Crystal & Space group & System & Functional & Remark & Result \\
\hline
MgO (magnesium oxide) & Fm3̄m & 1/2[110](001) slip, between atomic planes 2.10 Å apart & r2SCAN meta-GGA & - & length of the slip vector, b 2.973 angstrom \\
clean TiN(100) surface & - & reaction [C5H4N]* + Ru(EtCp)2 → EtCp* + [C5H4N]Ru(EtCp)* (Ru(EtCp)2 = bis(ethylcyclopentadienyl)ruthenium) at a full inhibitor layer of pyridine (bound by pyridine → C5H4N* + ½ H2; 4.5 per nm²), 1.78 nm² cell & rev-vdW-DF2//r²SCAN+rVV10 & not checked against measurements; from a constrained structure, not a true saddle & E_TS − E(separated reactants) 8.01 eV; activation energy E_a referenced to the adsorbed state 8.61 eV \\
isolated system of one neutral germanium atom and one neutral antimony atom & - & lowest electronic state found, the interaction energy over the bare nuclei's repulsion & scalar-relativistic r²SCAN & not checked against measurements & screening function at r = 1.3 Å 0.00255; screening function at r = 1.4 Å 0.00176; screening function at r = 1.5 Å 0.00118; screening function at r = 1.6 Å 0.000747; screening function at r = 1.8 Å 0.000194; screening function at r = 2 Å -9.29e-05 \\
Al₀.₈₃Sc₀.₁₇N:Ga (33.3 cat%), layered hexagonal structure with the layers fixed flat & - & stress-free, one quasi-random Al24Ga16Sc8N48 cell & r²SCAN+rVV10 & - & average Bader charge of Al 2.51 e; average Bader charge of Ga 1.71 e; average Bader charge of Sc 1.89 e; average Bader charge of N -2.14 e \\
bare Cu(111) surface & - & O atom (bonded to 3 Cu of the surface) of adsorbed atomic O, coverage 1.14 per nm² & PBEsol ΔSCF on r²SCAN+rVV10 geometries & - & Fermi-referenced O 1s XPS binding energy calibrated to a single measured peak 529.04 eV \\
native cobalt oxide, modelled as wurtzite CoO(0001) with 5.7 bridging OH/nm² & - & reaction HfCl4 → HfCl4* (between the inhibitors) at a full inhibitor layer of aniline (bound by aniline + OH* → C6H6N* + H2O; 3.6 per nm²), 1.40 nm² cell, gas at 10 Pa & transition-state theory on HSE06-D3(BJ)//r²SCAN+rVV10 & not checked against measurements; a lower path may exist; from a constrained structure, not a true saddle; the top may be a constrained point on the way into the layer; with estimated vibrations & log10 of the net rate per site in s⁻¹ at 150 °C, ignoring competing reactions -9.1; log10 of the net rate per site in s⁻¹ at 250 °C, ignoring competing reactions -4.8; log10 of the net rate per site in s⁻¹ at 350 °C, ignoring competing reactions -1.9 \\
InGaZnO₄ in the amorphous state & - & In atom (bonded to 6 O at 2.08 to 2.54 Å), defect-free, quenched sample 2 & LAK on r²SCAN geometries & such values missed their lab check, which had only other elements; a learned potential made the glass; the sign means little, as η is near 1 & quadrupole coupling constant C_Q of ¹¹⁵In 115 MHz \\
amorphous mixed oxide of indium, gallium and zinc in the atomic proportions 1:3:6 & - & Zn atom (bonded to 4 O; 2.97 Å from the defect) at interstitial H (charge -1; as a hydroxyl; nearest metals Zn at 2.4 Å, Zn at 2.5 Å, Zn at 2.6 Å, Ga at 2.6 Å and Zn at 3.0 Å) & r2SCAN meta-GGA & such values missed their lab check; a learned potential made the glass; metals trap two of the electrons, and in HSE06 such forms are almost never as stable as charge +1; includes a lasting rearrangement of the glass & ⁶⁷Zn NQCC (C_Q) 21.9 MHz; quadrupolar asymmetry parameter η_Q 0.25 \\
GaN (gallium nitride) & - & (Hᵢ + Sc_Ga) complex, net spin 1 μB at charge 0 and 0 μB at charge -1 & HSE06 hybrid DFT & one charge is never the lowest (negative U); the pair isn't bound at some charges; such barriers missed their lab check, and real ones can be far lower & electron capture barrier E_b (classical, CCD, initial charge state q = 0) 0.06 eV; Marcus barrier height for electron trapping at the defect with charge 0 0.12 eV; Marcus barrier for hole capture in charge state -1 0.11 eV \\
pristine Ru(0001) & - & reaction [I]* + Ru(EtCp)2 → EtCp* + [I]Ru(EtCp) (Ru(EtCp)2 = bis(ethylcyclopentadienyl)ruthenium) at a full inhibitor layer of iodoethane (bound by EtI → C2H4* + I* + ½ H2; 2.5 per nm²), 1.57 nm² cell, gas at 10 Pa & transition-state theory on optB88-vdW//r²SCAN+rVV10 & not checked against measurements; from a constrained structure, not a true saddle; with estimated vibrations & log10 k_fwd (k_fwd in s⁻¹, adsorbed reactant) at 250 °C -13.8 \\
slab model of the orthorhombic Pca21 Hf₀.₅Zr₀.₅O₂ (011) surface (free-standing, 8 cation layers) & - & polar axis c, Hf and Zr in alternate planes, with 2 H2O taken up on each face and 1 × (H⁺ taken off on the positive face and H⁺ added on the negative face) per 37 Å² cell & r²SCAN+rVV10 & not checked against measurements & average cation Bader charge in cation layer 7 (counted from the positive polar surface) 2.67 e; average cation Bader charge in cation layer 8 (counted from the positive polar surface) 2.66 e \\
polar orthorhombic (Pca21) HfO2 with Te on 12.5% of the cation sites & - & stress-free, one quasi-random Hf28Te4O64 cell & r²SCAN+rVV10 & - & calculated density 10.033 g/cm³; effective polar-mode frequency 283 cm^-1 \\